At the r2SCAN+rVV10 level, AcCdSnH (P3m1, no. 156) shows a m*_DOS,e of 0.28 m0, a minimum directional electron effective mass of 0.20 m0, an effective electron mass mn* in the direction of largest mass of 0.38 m0, a CB to CB+1 separation ΔE at the CBM k-point of 2.49 eV, a density of states effective mass of holes mdh of 0.25 m0 and a minimum eigenvalue of the hole effective-mass tensor of 0.10 m0.